Relaxed structures from a DFT study of these cases:
- a P vacancy with added H near the interface of Al2O3 on In-terminated InP(001)
- a P vacancy near the interface of Al2O3 on In-terminated InP(001)

They can include metastable forms and reference structures, such as a clean host or a free molecule. Learned potentials proposed many of the starting structures, and made any amorphous part.

A periodic cell (Al58H3In56O98P47, charge +1, net moment 1 μB), relaxed in r2SCAN:
262
Lattice="11.8136 0 0 0 11.8136 0 0.3338 0.4991 31.6408" pbc="T T T"
In 6.448 5.702 -0.001
In 0.498 0.133 0.064
In 8.979 3.044 0.149
O 7.893 10.852 0.099
In 2.748 3.297 0.21
In 11.501 6.281 0.161
In 6.059 0.029 0.418
In 8.912 9.221 0.894
In 2.925 9.074 0.995
P 4.515 4.733 1.543
P 7.409 1.76 1.703
P 10.286 4.631 1.697
P 1.543 1.701 1.817
P 1.354 7.387 1.843
P 7.311 7.472 1.762
P 10.642 10.761 1.855
P 4.55 10.619 2.034
In 5.89 3.255 3.139
In 8.961 0.283 3.198
In 11.816 3.175 3.183
In 3.061 6.045 3.214
In 8.841 6.073 3.246
In 0.039 9.086 3.307
In 2.971 0.308 3.378
In 5.971 8.966 3.364
P 4.541 1.75 4.744
P 1.548 4.585 4.691
P 7.381 4.614 4.739
P 10.361 7.551 4.716
P 7.504 10.54 4.687
P 10.37 1.743 4.752
P 4.424 7.551 4.785
P 1.552 10.53 4.79
In 5.998 0.191 6.167
In 11.843 0.213 6.192
In 3.002 3.144 6.221
In 8.88 3.171 6.223
In 0.073 6.087 6.158
In 5.945 6.093 6.231
In 8.925 9.052 6.201
In 3.002 9.063 6.266
P 1.536 1.648 7.699
P 7.441 1.657 7.702
P 4.471 4.616 7.709
P 10.402 4.632 7.677
P 1.517 7.558 7.695
P 7.438 7.584 7.692
P 4.516 10.542 7.692
P 10.397 10.523 7.689
In 11.866 3.137 9.149
In 3.007 0.16 9.176
In 8.922 0.177 9.161
In 5.957 3.137 9.159
In 2.997 6.088 9.163
In 8.937 6.111 9.15
In 11.856 9.034 9.16
In 5.962 9.051 9.172
P 10.416 1.639 10.644
P 4.479 1.663 10.641
P 1.504 4.636 10.647
P 7.457 4.627 10.624
P 4.494 7.538 10.65
P 10.417 7.551 10.679
P 1.524 10.474 10.669
P 7.455 10.508 10.655
In 5.985 0.203 12.091
In 2.972 3.136 12.072
In 8.956 3.158 12.073
In 6.005 6.096 12.123
In 2.964 8.938 12.12
In 8.919 9.016 12.119
In 11.866 11.966 12.143
In 11.863 6.064 12.185
P 7.489 1.7 13.546
P 4.463 10.478 13.47
P 1.498 1.712 13.583
P 4.513 4.561 13.556
P 10.368 10.473 13.634
P 10.414 4.561 13.663
P 7.494 7.536 13.658
P 1.551 7.464 13.766
In 3.032 12.001 14.885
In 5.984 3.106 15.041
In 5.992 9.138 14.963
In 3.203 6.014 15.136
In 8.901 5.957 15.141
In 11.83 9.009 15.14
In 8.922 12.048 15.05
In 11.872 3.108 15.237
P 4.627 1.446 16.42
P 1.428 10.729 16.41
P 4.653 7.586 16.511
P 7.232 10.776 16.458
H 2.775 4.695 16.595
P 10.359 1.586 16.672
P 7.39 4.538 16.66
P 10.417 7.428 16.702
In 2.94 9.057 17.478
In 3.079 3.015 17.557
In 8.787 9.163 17.552
In 6.364 6.431 18.012
In 0.332 0.494 18.18
In 8.836 2.978 18.165
O 1.405 7.945 18.413
In 6.017 0.372 18.479
O 1.435 2.243 18.618
O 7.313 8.127 18.643
In 11.796 6.459 18.669
O 7.755 1.414 19.141
O 4.409 3.352 19.113
H 9.638 4.111 19.211
O 2.674 10.147 19.309
O 8.609 10.282 19.359
O 3.403 6.045 19.642
O 4.253 0.706 19.734
O 0.614 4.755 19.82
Al 1.284 9.07 19.768
O 5.62 10.293 19.813
Al 7.126 9.336 19.947
Al 4.578 4.844 19.986
O 6.082 5.81 19.997
O 11.376 9.378 20.018
Al 1.055 3.053 20.139
O 11.549 11.841 20.108
Al 10.074 10.732 20.337
Al 3.952 10.869 20.33
Al 4.318 2.257 20.721
O 11.549 6.984 20.714
Al 7.917 1.447 20.953
O 11.379 2.558 20.952
O 6.197 2.197 21.098
O 2.515 2.993 21.149
Al 3.044 6.826 21.119
O 2.179 8.327 21.108
O 9.503 0.507 21.32
Al 0.371 5.53 21.417
O 7.103 8.269 21.403
O 4.686 4.02 21.567
Al 6.151 6.738 21.558
Al 10.881 8.428 21.57
O 9.492 9.631 21.633
O 8.478 3.097 21.669
Al 11.343 0.885 21.821
O 3.146 10.649 21.983
Al 10.203 3.297 22.112
Al 6.638 3.697 22.114
O 2.044 5.664 22.087
O 4.482 6.93 22.135
O 7.257 11.969 22.111
O 4.211 1.191 22.315
O 10.845 4.926 22.409
O 1.215 0.934 22.537
Al 2.999 4.093 22.564
O 6.85 5.456 22.569
Al 2.115 9.266 22.637
O 9.793 7.457 22.679
Al 8.389 8.615 22.713
O 0.294 9.103 22.7
Al 5.894 1.08 22.79
Al 8.909 11.529 23
Al 2.81 12.134 23.001
O 10.802 11.495 23.211
O 10.932 2.287 23.382
O 6.432 2.684 23.551
O 1.548 3.747 23.738
Al 10.164 6.068 23.674
O 2.831 8.115 23.794
O 4.084 4.754 23.854
O 8.474 10.018 23.887
Al 1.007 2.052 23.955
Al 3.76 6.572 23.988
O 7.539 7.729 24.04
Al 11.735 10.273 24.006
O 8.753 1.145 24.123
O 1.76 10.367 24.239
Al 7.134 6.041 24.271
O 2.74 1.249 24.535
O 8.852 5.218 24.45
O 6.077 0.438 24.557
O 11.665 6.38 24.585
Al 7.248 1.75 24.787
Al 1.117 5.115 24.872
O 5.266 6.853 24.858
Al 10.222 1.641 25.075
Al 2.361 8.998 25.263
Al 8.12 8.973 25.312
O 12.009 1.429 25.39
Al 4.968 4.534 25.375
O 6.705 4.756 25.416
O 2.557 5.96 25.381
O 10.947 9.585 25.415
O 6.312 9.577 25.589
O 9.403 7.601 25.751
O 10.15 3.326 25.941
Al 8.443 4.136 25.89
Al 11.32 7.786 25.879
Al 6.024 11.254 26.037
Al 3.639 1.39 26.062
O 4.559 2.951 26.117
Al 5.369 8.173 26.062
O 7.755 2.504 26.237
O 0.99 4.274 26.441
O 1.201 8.331 26.382
O 3.692 8.755 26.368
O 9.675 0.471 26.46
O 4.51 11.802 26.726
O 8.547 9.73 26.913
Al 10.219 10.533 26.894
Al 0.702 0.982 26.985
O 4.457 5.313 26.997
Al 2.579 5.079 27.143
Al 11.351 3.596 27.229
O 11.061 6.535 27.188
Al 9.295 6.645 27.233
O 6.538 7.449 27.236
O 12.02 11.18 27.234
O 2.342 1.438 27.303
O 8.616 5.045 27.432
O 6.885 12.09 27.385
Al 8.377 1.285 27.574
Al 2.565 8.082 27.752
Al 4.781 3.634 27.884
O 11.486 1.998 28.028
O 1.893 6.421 28.101
Al 5.529 6.316 28.255
Al 7.634 8.854 28.267
O 3.039 3.786 28.365
O 10.784 9.423 28.416
O 4.13 7.534 28.531
Al 5.352 12.152 28.526
O 4.853 2.06 28.606
O 6.133 4.615 28.627
Al 12.053 6.131 28.552
O 6.064 9.678 28.629
O 8.551 2.67 28.746
O 8.82 7.47 28.66
O 11.635 4.429 28.811
O 1.974 9.521 28.849
Al 0.383 10.367 28.767
Al 3.034 1.914 28.936
Al 7.863 4.247 28.903
O 9.189 12.108 29.005
O 3.657 11.938 29.332
Al 10.624 1.226 29.407
Al 5.147 8.543 29.569
Al 9.996 8.393 29.679
O 11.456 7.112 29.803
O 8.457 9.536 29.775
O 6.099 7.08 29.921
O 11.766 11.715 29.89
Al 2.998 10.495 29.97
Al 8.027 11.206 29.986
O 6.428 12.026 30.005
O 1.712 2.153 30.139
Al 0.54 3.493 30.167
O 8.106 4.822 30.609
O 10.886 2.482 30.718
O 4.145 9.361 30.71
H 4.269 2.989 30.853
O 1.261 4.738 31.188
O 10.36 8.428 31.434
O 2.091 10.827 31.431

A periodic cell (Al58H3In56O98P47, charge +2), relaxed in r2SCAN:
262
Lattice="11.8136 0 0 0 11.8136 0 0.3338 0.4991 31.6408" pbc="T T T"
In 6.459 5.716 0
In 0.514 0.14 0.068
In 8.987 3.051 0.149
O 7.902 10.858 0.112
In 2.761 3.308 0.211
In 11.509 6.292 0.165
In 6.066 0.036 0.427
In 8.925 9.23 0.905
In 2.936 9.077 0.995
P 4.524 4.747 1.541
P 7.415 1.772 1.701
P 10.292 4.641 1.696
P 1.554 1.713 1.819
P 1.36 7.398 1.844
P 7.318 7.482 1.764
P 10.654 10.775 1.856
P 4.554 10.627 2.036
In 5.897 3.268 3.13
In 8.969 0.298 3.186
In 11.825 3.189 3.173
In 3.068 6.058 3.205
In 8.849 6.083 3.241
In 0.049 9.099 3.302
In 2.979 0.319 3.374
In 5.977 8.976 3.358
P 4.55 1.763 4.738
P 10.376 1.762 4.741
P 1.552 4.604 4.686
P 7.386 4.627 4.735
P 10.367 7.566 4.71
P 7.511 10.555 4.676
P 4.425 7.564 4.778
P 1.558 10.545 4.788
In 0.078 6.106 6.147
In 6.01 0.206 6.15
In 11.846 0.235 6.171
In 3.011 3.164 6.2
In 8.889 3.187 6.208
In 5.946 6.107 6.213
In 8.931 9.07 6.183
In 3.009 9.077 6.252
P 1.535 1.678 7.679
P 7.454 1.67 7.692
P 4.481 4.626 7.699
P 10.402 4.653 7.671
P 1.521 7.578 7.69
P 7.434 7.605 7.672
P 4.526 10.557 7.676
P 10.397 10.551 7.671
In 3.02 0.196 9.126
In 8.928 0.193 9.15
In 5.973 3.149 9.137
In 11.869 3.16 9.129
In 3.001 6.097 9.137
In 8.92 6.13 9.12
In 11.857 9.068 9.128
In 5.969 9.067 9.154
P 4.501 1.665 10.619
P 10.421 1.663 10.64
P 7.457 4.641 10.621
P 1.511 4.651 10.638
P 4.505 7.538 10.628
P 10.383 7.599 10.631
P 1.532 10.53 10.623
P 7.451 10.533 10.65
In 3.018 3.155 12.025
In 2.979 8.989 12.03
In 5.997 0.224 12.094
In 8.944 3.164 12.06
In 5.991 6.092 12.119
In 11.842 6.13 12.094
In 8.906 9.044 12.108
In 11.881 11.99 12.114
P 4.482 10.456 13.45
P 1.577 1.71 13.565
P 7.46 1.753 13.571
P 4.485 4.571 13.579
P 10.409 4.631 13.612
P 7.506 7.517 13.641
P 1.489 7.593 13.628
P 10.375 10.518 13.605
In 5.937 9.031 14.944
In 3.037 11.93 14.881
In 8.986 0.318 15.005
In 11.933 3.184 15.026
In 2.893 5.954 14.959
In 5.96 3.162 15.099
In 11.8 9.038 15.117
In 8.888 5.958 15.155
H 1.558 4.629 15.617
P 7.415 10.623 16.341
P 4.829 1.225 16.361
P 4.492 7.442 16.424
P 1.391 10.739 16.428
P 10.422 1.776 16.613
P 7.369 4.577 16.699
P 10.472 7.362 16.701
In 2.905 9.022 17.444
In 8.843 9.041 17.606
In 6.235 6.451 18.017
In 3.359 1.993 18.1
In 0.191 0.497 18.168
In 8.843 3.06 18.199
In 6.386 11.946 18.331
O 1.39 7.931 18.413
O 7.218 8.154 18.623
O 1.405 2.148 18.682
In 11.818 6.424 18.698
O 7.842 1.417 19.147
O 4.486 3.293 19.188
H 9.659 4.174 19.25
O 2.694 10.118 19.281
O 8.574 10.287 19.345
O 4.056 0.772 19.742
O 3.396 6.013 19.657
O 0.611 4.729 19.847
Al 1.284 9.062 19.764
O 5.647 10.403 19.792
Al 4.565 4.806 20.008
O 6.061 5.799 20.001
Al 7.105 9.33 19.966
O 11.371 9.364 20.015
O 11.51 11.825 20.099
Al 1.062 3.035 20.178
Al 3.921 10.904 20.31
Al 10.056 10.718 20.353
O 11.548 6.965 20.724
Al 4.367 2.259 20.838
Al 7.928 1.433 20.98
O 11.372 2.542 20.964
O 6.218 2.162 21.128
Al 3.041 6.81 21.13
O 2.177 8.311 21.099
O 2.528 2.994 21.183
O 9.499 0.487 21.34
Al 0.367 5.516 21.445
O 7.077 8.262 21.405
O 4.703 4.004 21.613
Al 6.141 6.715 21.57
Al 10.881 8.409 21.575
O 9.471 9.588 21.604
O 8.485 3.085 21.684
Al 11.336 0.877 21.847
O 3.135 10.635 21.956
Al 10.207 3.289 22.136
Al 6.656 3.678 22.148
O 2.04 5.658 22.104
O 4.476 6.915 22.144
O 7.269 11.936 22.128
O 4.243 1.126 22.343
O 10.844 4.915 22.433
O 1.22 0.922 22.541
Al 2.99 4.099 22.601
O 6.856 5.444 22.579
Al 2.116 9.25 22.627
O 9.794 7.444 22.686
Al 8.388 8.598 22.718
O 0.296 9.094 22.7
Al 5.92 1.035 22.841
Al 8.911 11.525 23.031
Al 2.803 12.094 23.026
O 10.803 11.472 23.206
O 10.937 2.264 23.389
O 6.441 2.658 23.576
Al 10.162 6.067 23.7
O 1.543 3.743 23.757
O 2.834 8.114 23.794
O 4.081 4.752 23.88
O 8.492 10.001 23.887
Al 1.02 2.041 23.969
Al 3.76 6.57 24.015
O 7.541 7.72 24.041
Al 11.744 10.264 24.009
O 8.76 1.142 24.144
O 1.78 10.378 24.218
Al 7.128 6.037 24.286
O 2.749 1.246 24.541
O 8.849 5.211 24.461
O 6.104 0.415 24.587
O 11.67 6.38 24.594
Al 7.257 1.741 24.827
Al 1.116 5.115 24.893
O 5.274 6.854 24.865
Al 10.229 1.641 25.101
Al 2.374 9.005 25.262
Al 8.129 8.964 25.319
O 12.016 1.419 25.399
Al 4.973 4.52 25.393
O 6.707 4.746 25.425
O 2.556 5.967 25.393
O 10.959 9.584 25.42
O 6.325 9.569 25.594
O 9.413 7.594 25.748
O 10.162 3.329 25.948
Al 8.45 4.136 25.904
Al 11.332 7.787 25.887
Al 3.645 1.383 26.077
O 4.57 2.938 26.13
Al 5.378 8.17 26.075
Al 6.037 11.236 26.07
O 7.769 2.506 26.265
O 1.213 8.339 26.378
O 3.702 8.761 26.365
O 9.681 0.472 26.477
O 0.998 4.274 26.459
O 4.518 11.796 26.739
O 8.557 9.727 26.914
Al 10.228 10.532 26.905
Al 0.708 0.982 27
O 4.462 5.308 27.004
Al 11.356 3.599 27.246
Al 2.586 5.08 27.161
O 11.072 6.54 27.195
Al 9.304 6.647 27.24
O 6.553 7.442 27.237
O 12.029 11.178 27.24
O 2.349 1.438 27.313
O 8.627 5.047 27.442
O 6.895 12.092 27.404
Al 8.387 1.286 27.601
Al 2.573 8.087 27.753
Al 4.789 3.632 27.899
O 11.491 2 28.037
O 1.899 6.427 28.108
Al 5.541 6.315 28.26
Al 7.642 8.855 28.273
O 3.047 3.786 28.378
O 10.789 9.428 28.423
O 4.142 7.536 28.522
Al 5.358 12.152 28.543
O 4.861 2.059 28.619
O 6.143 4.615 28.634
Al 12.061 6.137 28.563
O 6.066 9.678 28.615
O 8.829 7.474 28.665
O 8.565 2.675 28.767
O 11.641 4.435 28.824
Al 0.39 10.369 28.776
Al 3.041 1.914 28.948
Al 7.872 4.252 28.914
O 1.982 9.522 28.851
O 9.198 12.112 29.022
O 3.662 11.94 29.342
Al 10.634 1.229 29.422
Al 5.153 8.547 29.565
Al 10.002 8.398 29.687
O 11.462 7.121 29.81
O 8.458 9.538 29.781
O 6.108 7.087 29.919
O 11.778 11.719 29.895
Al 3.003 10.495 29.974
Al 8.036 11.209 30.002
O 6.434 12.019 30.017
O 1.719 2.157 30.149
Al 0.549 3.5 30.18
O 8.116 4.836 30.615
O 10.898 2.486 30.73
O 4.153 9.361 30.71
H 4.283 2.992 30.861
O 1.272 4.747 31.195
O 10.368 8.437 31.441
O 2.097 10.826 31.434

A periodic cell (Al58H3In56O98P47, charge +2), relaxed in r2SCAN:
262
Lattice="11.8136 0 0 0 11.8136 0 0.3338 0.4991 31.6408" pbc="T T T"
In 6.454 5.701 -0.003
In 0.504 0.136 0.06
In 8.983 3.041 0.148
O 7.897 10.856 0.101
In 2.75 3.295 0.204
In 11.507 6.279 0.161
In 6.06 0.029 0.416
In 8.914 9.22 0.888
In 2.928 9.073 0.993
P 4.517 4.733 1.54
P 7.41 1.76 1.701
P 10.289 4.63 1.697
P 1.546 1.702 1.817
P 1.357 7.387 1.844
P 7.313 7.472 1.762
P 10.645 10.761 1.851
P 4.552 10.619 2.034
In 5.891 3.255 3.13
In 8.962 0.281 3.186
In 11.817 3.174 3.175
In 3.065 6.046 3.206
In 8.844 6.073 3.239
In 0.039 9.086 3.298
In 2.973 0.308 3.371
In 5.971 8.965 3.357
P 4.542 1.75 4.741
P 10.369 1.742 4.748
P 1.548 4.587 4.686
P 7.381 4.614 4.735
P 10.361 7.553 4.713
P 7.503 10.541 4.683
P 4.424 7.551 4.784
P 1.552 10.53 4.785
In 0.073 6.088 6.144
In 5.997 0.19 6.154
In 11.84 0.211 6.176
In 3.001 3.145 6.205
In 8.877 3.169 6.209
In 5.946 6.092 6.217
In 8.924 9.053 6.189
In 3.002 9.066 6.253
P 1.533 1.647 7.69
P 7.439 1.656 7.699
P 4.47 4.615 7.701
P 10.398 4.633 7.669
P 1.514 7.561 7.688
P 7.434 7.587 7.687
P 4.515 10.543 7.689
P 10.393 10.525 7.685
In 8.914 0.172 9.149
In 5.947 3.131 9.14
In 11.858 3.132 9.123
In 3.002 6.097 9.14
In 8.934 6.113 9.13
In 11.848 9.031 9.142
In 3.006 0.165 9.156
In 5.96 9.051 9.161
P 10.413 1.639 10.639
P 4.475 1.659 10.642
P 1.501 4.638 10.623
P 7.438 4.637 10.609
P 4.491 7.539 10.65
P 10.405 7.554 10.674
P 1.527 10.469 10.657
P 7.449 10.507 10.656
In 8.914 3.149 12.026
In 2.99 3.175 12.036
In 5.98 0.198 12.086
In 5.998 6.102 12.12
In 11.887 6.085 12.142
In 2.965 8.94 12.112
In 8.91 9.016 12.113
In 11.852 11.932 12.105
P 7.485 1.701 13.547
P 4.459 10.474 13.476
P 1.541 1.687 13.551
P 4.51 4.562 13.566
P 10.369 4.611 13.624
P 10.36 10.473 13.637
P 7.491 7.533 13.663
P 1.535 7.473 13.76
In 11.522 2.773 14.867
In 3.044 11.974 14.921
In 5.977 3.098 15.043
In 5.975 9.114 14.968
In 3.164 6.006 15.118
In 11.811 9.002 15.143
In 8.874 12.009 15.051
In 8.867 5.968 15.18
P 4.646 1.428 16.431
P 1.418 10.719 16.414
H 2.617 4.562 16.538
P 4.619 7.554 16.515
P 7.217 10.751 16.476
P 10.341 1.564 16.707
P 7.358 4.541 16.676
P 10.415 7.419 16.716
In 2.935 9.052 17.495
In 3.129 2.993 17.599
In 8.788 9.154 17.574
In 6.338 6.441 18.039
In 0.384 0.48 18.203
In 8.808 3.014 18.189
O 1.396 7.958 18.424
In 6.026 0.374 18.512
O 1.426 2.274 18.595
O 7.291 8.142 18.649
In 11.784 6.483 18.704
O 7.775 1.419 19.141
O 4.451 3.363 19.123
H 9.682 4.132 19.187
O 2.668 10.163 19.309
O 8.61 10.289 19.363
O 3.419 6.048 19.644
O 4.242 0.721 19.729
O 0.611 4.772 19.825
Al 1.283 9.08 19.785
O 5.621 10.316 19.818
Al 4.591 4.85 20.012
O 6.096 5.812 20.016
Al 7.125 9.348 19.964
O 11.375 9.388 20.026
Al 1.056 3.068 20.139
O 11.552 11.855 20.104
Al 10.076 10.743 20.348
Al 3.947 10.884 20.339
Al 4.33 2.26 20.742
O 11.554 6.997 20.735
O 11.383 2.569 20.949
Al 7.928 1.45 20.965
O 6.208 2.196 21.096
O 2.523 3.002 21.137
Al 3.052 6.829 21.125
O 2.191 8.332 21.11
O 9.513 0.511 21.322
Al 0.373 5.538 21.436
O 7.104 8.278 21.411
O 4.692 4.013 21.581
Al 6.161 6.744 21.58
Al 10.881 8.44 21.589
O 9.489 9.639 21.637
O 8.487 3.103 21.664
Al 11.348 0.901 21.842
O 3.148 10.651 21.982
Al 10.209 3.307 22.12
Al 6.648 3.696 22.126
O 2.051 5.666 22.085
O 4.487 6.929 22.138
O 7.266 11.964 22.108
O 4.221 1.18 22.317
O 10.845 4.935 22.418
O 1.226 0.941 22.538
Al 3 4.097 22.574
O 6.855 5.454 22.579
Al 2.123 9.267 22.645
O 9.796 7.466 22.689
Al 8.391 8.62 22.725
O 0.304 9.113 22.704
Al 5.903 1.067 22.804
Al 8.918 11.527 23.009
Al 2.814 12.128 23.015
O 10.81 11.495 23.209
O 10.939 2.281 23.375
O 6.441 2.674 23.552
O 1.549 3.752 23.738
Al 10.163 6.08 23.692
O 2.839 8.118 23.799
O 4.087 4.755 23.861
O 8.48 10.02 23.896
Al 1.02 2.055 23.964
Al 3.763 6.572 24.006
O 7.541 7.729 24.042
Al 11.746 10.28 24.016
O 8.76 1.148 24.123
O 1.776 10.378 24.238
Al 7.133 6.042 24.285
O 2.748 1.258 24.538
O 8.853 5.219 24.456
O 6.088 0.43 24.56
O 11.673 6.386 24.587
Al 7.255 1.746 24.797
Al 1.12 5.118 24.881
O 5.274 6.853 24.863
Al 10.227 1.641 25.083
Al 2.373 9.005 25.269
Al 8.125 8.972 25.321
O 12.014 1.425 25.39
Al 4.972 4.529 25.382
O 6.709 4.749 25.42
O 2.562 5.962 25.385
O 10.955 9.588 25.418
O 6.319 9.575 25.593
O 9.412 7.598 25.748
O 10.159 3.328 25.938
Al 8.449 4.135 25.894
Al 11.33 7.791 25.885
Al 6.029 11.249 26.044
Al 3.644 1.391 26.071
O 4.566 2.948 26.122
Al 5.377 8.172 26.072
O 7.765 2.502 26.243
O 0.997 4.273 26.445
O 1.21 8.337 26.383
O 3.701 8.757 26.372
O 9.679 0.471 26.461
O 4.513 11.8 26.727
O 8.555 9.727 26.919
Al 10.224 10.533 26.902
Al 0.705 0.983 26.991
O 4.463 5.312 27.001
Al 11.354 3.599 27.234
Al 2.586 5.078 27.152
O 11.07 6.537 27.189
Al 9.303 6.645 27.235
O 6.55 7.445 27.238
O 12.024 11.181 27.237
O 2.345 1.44 27.307
O 8.627 5.043 27.435
O 6.889 12.091 27.387
Al 8.383 1.283 27.58
Al 2.573 8.083 27.756
Al 4.788 3.634 27.89
O 11.488 2 28.029
O 1.9 6.423 28.103
Al 5.538 6.315 28.259
Al 7.643 8.85 28.274
O 3.046 3.786 28.372
O 10.791 9.424 28.419
O 4.14 7.534 28.531
Al 5.357 12.152 28.53
O 4.858 2.059 28.608
O 6.143 4.613 28.63
Al 12.061 6.134 28.555
O 6.073 9.676 28.63
O 8.83 7.469 28.663
O 8.565 2.668 28.751
O 11.64 4.432 28.814
Al 0.389 10.368 28.77
Al 3.04 1.913 28.94
Al 7.872 4.246 28.905
O 1.98 9.522 28.85
O 9.193 12.103 29.005
O 3.662 11.939 29.334
Al 10.624 1.228 29.409
Al 5.154 8.543 29.572
Al 10.005 8.392 29.683
O 11.467 7.116 29.805
O 8.464 9.533 29.784
O 6.108 7.081 29.922
O 11.77 11.718 29.89
Al 3.004 10.495 29.971
Al 8.032 11.204 29.989
O 6.433 12.024 30.006
O 1.718 2.155 30.144
Al 0.543 3.495 30.169
O 8.113 4.822 30.611
O 10.892 2.481 30.722
O 4.151 9.361 30.712
H 4.28 2.985 30.86
O 1.264 4.739 31.192
O 10.364 8.421 31.441
O 2.095 10.827 31.432
